WMo3Te4Se4 in P3m1 | r2SCAN+rVV10 shifted to the HSE06 gap | refractive index at long wavelengths: 3.83 | electronic permittivity: 14.7 | refractive index at 589 nm: 4.64 | birefringence at long wavelengths: 0.804 | birefringence at 589 nm: 1.057 | onset of direct absorption at 1 per μm: 1.44 eV
TlIn3S5 in C2/m | DFT (r2SCAN) | shear modulus: 16.8 GPa | Young's modulus: 43.8 GPa | Poisson ratio: 0.31 | density: 5.38 g/cm³ | hydrostatic bulk modulus: 35.5 GPa | universal anisotropy index: 1.4